First-principles data

We ran LDA on As incorporated on the N sublattice (AsN) (site 3 of 5) in InGa₅N₅Sb (P3m1) (1/15 substitution) (remark: doubtful: it includes the strain energy of another functional's geometry) and found that its substitution energy E_sub is 1.53 eV.
We ran PET-OMat-S (machine-learned potential) on BaCuGa₃ (I4mm) and found that its ΔEf is -0.35 eV per atom.
When a neutral Al vacancy (VAl) (site 3 of 4) in In₂Al₄AsSb₅ (P1) (24-atom cell, chemical potentials of the pure elements) is calculated with HSE06 (remark: doubtful: it includes the strain energy of another functional's geometry), the E_f is 3.20 eV.
When As substituting for Si (site 1 of 2) in Mo4Co4GeSi3 (C2) (1 in 9) is calculated with MS-B86bl, the electronic density of states near the Fermi level (within about 0.4 eV) is 0.644 states/eV per atom.
When Ta₂CrWN₂ (P4mm) is calculated with HSE06, the average volume per atom is 11.6 Å3/atom.
We ran r²SCAN on a neutral Si vacancy (VSi) (site 4 of 5) in HfCo₂NiSi₅ (P3m1) (36-atom cell, chemical potentials of the pure elements) and found that its E_f is 2.72 eV.
When Se substituting for O (next to 4 La) in La6NbO12 (R-3) (8.33% Se) is calculated with r2SCAN+SOC, the electronic density of states near the Fermi level (within about 0.4 eV) is 0.212 states/eV per atom.
When Y₄ScSiTe₅ (C2/m) is calculated with r²SCAN, the mean bond length at the Sc site for 6-fold coordination is 2.996 Å and the mean bond length at the Y site for 6-fold coordination is 3.038 Å.
We ran GGA-PBEsol on Ga incorporated on the Al sublattice (GaAl) in CdAlAsSe (R3m) (1/7 substitution) and found that its theoretical largest spacing between adjacent energy levels near the Fermi level is 0.919 eV and its theoretical HOMO-LUMO energy gap ΔEHL is 0.919 eV.
When Ge incorporated on the Ga sublattice (GeGa) (6-fold site) in KGa₃ (F222) (1/18 substitution) is calculated with r²SCAN, the a-axis lattice constant is 8.743 Å, the unit-cell parameter b is 8.874 Å, the c lattice constant is 14.76 Å, the mean distance between the dopant and its 6 nearest neighbours is 2.711 Å and the lattice volume change on a per-atom basis is 0.068 %.
We ran GGA-PBEsol on a neutral N vacancy (VN) in Hf₆N₂O (P3̄1m) (27-atom cell, chemical potentials of the pure elements) and found that its E_f is 3.57 eV.
We ran HSE06 on Hf₂Bi₃Sb₃ (Cm) and found that its bulk modulus B is 74 GPa.